{"formula": "amorphous In-Ga-Zn oxide (In:Ga:Zn = 2:3:1)", "case": "Ga atom (bonded to 4 O; 2.85 Å from the defect) at an O vacancy holding one H (charge +1; as H on metal; the missing O was bonded to 2 In and 1 Ga; nearest metals Ga at 1.9 Å, In at 1.9 Å, In at 2.5 Å, Ga at 2.9 Å and Zn at 3.0 Å)", "xc": "LAK on r2SCAN geometries", "remark": "such values missed their lab check; a learned potential made the glass", "C_Q(⁷¹Ga) [MHz]": 6.2}
{"formula": "a-In–Ga–Zn–O with cation ratio In:Ga:Zn = 1:4:1", "case": "Ga atom (bonded to 4 O; to 6 O without the defect; 3.99 Å from the defect) at interstitial H (charge -1; as a hydroxyl; nearest metals Ga at 2.5 Å, In at 2.7 Å, In at 2.8 Å, In at 3.2 Å and Ga at 3.2 Å)", "xc": "r2SCAN", "remark": "such values missed their lab check; a learned potential made the glass; metals trap two of the electrons, and in HSE06 such forms are almost never as stable as charge +1", "C_Q(⁷¹Ga) [MHz]": 25.2, "asymmetry η_Q of the quadrupole coupling tensor": 0.85}
{"formula": "amorphous InGaZnO4 of low density (5.53 g/cm³)", "case": "Ga atom (bonded to 4 O; 3.93 Å from the defect) at two interstitial H from a split H2 (charge 0; as one H on metal and a hydroxyl; the metals nearest to either H are Zn at 1.7 Å, Zn at 1.7 Å, Zn at 2.3 Å, Ga at 2.4 Å and Ga at 2.6 Å)", "xc": "LAK on r2SCAN geometries", "remark": "such values missed their lab check; a learned potential made the glass", "C_Q(⁷¹Ga) [MHz]": 19.2}
{"formula": "amorphous GaZnO_x (Ga/Zn = 2/1)", "case": "Ga atom (bonded to 4 O; 3.50 Å from the defect) at interstitial H (charge -1; as a hydroxyl; nearest metals Ga at 2.5 Å, Zn at 2.5 Å, Zn at 2.5 Å, Ga at 3.0 Å and Ga at 3.0 Å)", "xc": "LAK on r2SCAN geometries", "remark": "such values missed their lab check; a learned potential made the glass; metals trap two of the electrons; includes a lasting rearrangement of the glass", "C_Q(⁷¹Ga) [MHz]": -12.3}
{"formula": "amorphous InGaO_x (In/Ga = 1/2)", "case": "Ga atom (bonded to 5 O; 3.96 Å from the defect) at an O vacancy (charge 0; the missing O was bonded to 3 In and 1 Ga; nearest metals In at 1.7 Å, Ga at 2.1 Å, In at 2.3 Å, In at 2.4 Å and Ga at 3.0 Å)", "xc": "LAK on r2SCAN geometries", "remark": "such values missed their lab check; a learned potential made the glass", "C_Q(⁷¹Ga) [MHz]": 11.8}
{"formula": "a-In–Ga–Zn–O with cation ratio In:Ga:Zn = 1:3:2", "case": "Ga atom (bonded to 4 O; 3.47 Å from the defect) at interstitial H (charge +1; as a hydroxyl; nearest metals Ga at 2.5 Å, Ga at 2.5 Å, Ga at 3.3 Å, Zn at 3.4 Å and Ga at 3.5 Å)", "xc": "HSE06 on r2SCAN geometries", "remark": "such values missed their lab check; a learned potential made the glass", "C_Q(⁷¹Ga) [MHz]": 24.1}
{"formula": "amorphous InGaO_x (In/Ga = 2/1)", "case": "Ga atom (bonded to 4 O; to 5 O without the defect; 2.43 Å from the defect) at interstitial H (charge -1; as a hydroxyl; nearest metals Ga at 2.4 Å, In at 2.5 Å, In at 2.6 Å, In at 2.6 Å and In at 2.9 Å)", "xc": "r2SCAN", "remark": "such values missed their lab check; a learned potential made the glass; it may ionize in a larger cell; metals trap two of the electrons, and in HSE06 such forms are almost never as stable as charge +1", "C_Q(⁷¹Ga) [MHz]": -22.7, "asymmetry η_Q of the quadrupole coupling tensor": 0.39}
{"formula": "amorphous InGaO_x (In/Ga = 1/5)", "case": "Ga atom (bonded to 4 O at 1.80 to 1.89 Å), non-defective cell, melt-quench realization 7", "xc": "LAK on r2SCAN geometries", "remark": "such values missed their lab check; a learned potential made the glass; the sign means little, as η is near 1", "C_Q(⁷¹Ga) [MHz]": 16.7}
{"formula": "amorphous In-Ga-Zn oxide (In:Ga:Zn = 1:3:6)", "case": "Ga atom (bonded to 4 O at 1.80 to 1.94 Å), defect-free, quenched sample 6", "xc": "LAK on r2SCAN geometries", "remark": "such values missed their lab check; a learned potential made the glass; the sign means little, as η is near 1", "C_Q(⁷¹Ga) [MHz]": 24.6}
{"formula": "a-In–Ga–Zn–O with cation ratio In:Ga:Zn = 3:2:1", "case": "Ga atom (bonded to 4 O; 2.79 Å from the defect) at interstitial H (charge -1; as a hydroxyl; nearest metals Ga at 2.4 Å, In at 2.7 Å, Ga at 2.8 Å, Ga at 3.0 Å and Ga at 3.0 Å)", "xc": "LAK on r2SCAN geometries", "remark": "such values missed their lab check; a learned potential made the glass; metals trap two of the electrons, and in HSE06 such forms are almost never as stable as charge +1; the sign means little, as η is near 1", "C_Q(⁷¹Ga) [MHz]": 12.5}
{"formula": "amorphous Ga-Zn oxide (Ga:Zn = 1:2)", "case": "Ga atom (bonded to 4 O at 1.86 to 1.92 Å), defect-free, quenched sample 4", "xc": "r2SCAN with semicore states", "remark": "such values missed their lab check; a learned potential made the glass", "C_Q(⁷¹Ga) [MHz]": 24.9}
{"formula": "amorphous GaZnO_x (Ga/Zn = 5/1)", "case": "Ga atom (bonded to 5 O at 1.87 to 2.23 Å), non-defective cell, melt-quench realization 6", "xc": "r2SCAN with semicore states", "remark": "such values missed their lab check; a learned potential made the glass", "C_Q(⁷¹Ga) [MHz]": -12.0}
{"formula": "amorphous InGaO_x (In/Ga = 3/1)", "case": "Ga atom (bonded to 4 O; 3.45 Å from the defect) at an O vacancy (charge 0; the missing O was bonded to 3 In and 1 Ga; nearest metals Ga at 1.6 Å, In at 2.0 Å, In at 2.3 Å, In at 2.7 Å and Ga at 3.4 Å)", "xc": "LAK on r2SCAN geometries", "remark": "such values missed their lab check; a learned potential made the glass; it may ionize in a larger cell", "C_Q(⁷¹Ga) [MHz]": 11.7}
{"formula": "Ga2O3 in the amorphous state", "case": "Ga atom (neighbours O at 1.90, 1.90, 1.93, 2.01 and 2.03 Å; nearest metal Ga at 2.86 Å; 3.57 Å from the defect) at an O vacancy (charge +2; the missing O was bonded to 3 Ga; nearest metals Ga at 1.4 Å, Ga at 2.0 Å, Ga at 2.3 Å, Ga at 2.7 Å and Ga at 3.3 Å)", "xc": "HSE06 on r2SCAN geometries", "remark": "such values missed their lab check; a learned potential made the glass", "C_Q(⁷¹Ga) [MHz]": -18.3, "asymmetry η_Q of the quadrupole coupling tensor": 0.87}
{"formula": "a-In–Ga–Zn–O with cation ratio In:Ga:Zn = 1:2:1", "case": "Ga atom (bonded to 4 O; 2.55 Å from the defect) at interstitial H (charge -1; as H on metal; nearest metals In at 1.7 Å, Ga at 1.8 Å, Ga at 2.5 Å, Zn at 3.1 Å and Ga at 3.4 Å)", "xc": "r2SCAN", "remark": "such values missed their lab check; a learned potential made the glass; usually not the lowest form at this charge; includes a lasting rearrangement of the glass", "C_Q(⁷¹Ga) [MHz]": 19.0, "asymmetry η_Q of the quadrupole coupling tensor": 0.09}
{"formula": "amorphous GaZnO_x (Ga/Zn = 1/1)", "case": "Ga atom (bonded to 4 O; 3.17 Å from the defect) at an O vacancy holding one H (charge +1; as H on metal; the missing O was bonded to 1 Ga and 3 Zn; nearest metals Ga at 1.9 Å, Zn at 2.1 Å, Zn at 2.7 Å, Ga at 2.8 Å and Zn at 3.1 Å)", "xc": "LAK on r2SCAN geometries", "remark": "such values missed their lab check; a learned potential made the glass; the sign means little, as η is near 1", "C_Q(⁷¹Ga) [MHz]": 14.1}
{"formula": "amorphous InGaO_x (In/Ga = 1/1)", "case": "Ga atom (bonded to 5 O at 1.82 to 2.17 Å), non-defective cell, melt-quench realization 5", "xc": "LAK on r2SCAN geometries", "remark": "such values missed their lab check; a learned potential made the glass", "C_Q(⁷¹Ga) [MHz]": -31.9}
{"formula": "a-In–Ga–Zn–O with cation ratio In:Ga:Zn = 2:1:1", "case": "Ga atom (bonded to 4 O; 3.16 Å from the defect) at interstitial H (charge -1; as H on metal; nearest metals In at 1.8 Å, Ga at 1.9 Å, Ga at 2.7 Å, Ga at 3.2 Å and In at 3.2 Å)", "xc": "LAK on r2SCAN geometries", "remark": "such values missed their lab check; a learned potential made the glass; the structure isn't a minimum in HSE06; usually not the lowest form at this charge; includes a lasting rearrangement of the glass; the sign means little, as η is near 1", "C_Q(⁷¹Ga) [MHz]": -15.0}
{"formula": "a-In–Ga–Zn–O with cation ratio In:Ga:Zn = 3:1:1", "case": "Ga atom (bonded to 4 O; 3.42 Å from the defect) at an O vacancy (charge +2; the missing O was bonded to 3 In; nearest metals In at 2.4 Å, In at 2.5 Å, In at 3.0 Å, Zn at 3.1 Å and In at 3.2 Å)", "xc": "r2SCAN", "remark": "such values missed their lab check; a learned potential made the glass", "C_Q(⁷¹Ga) [MHz]": 19.4, "asymmetry η_Q of the quadrupole coupling tensor": 0.20}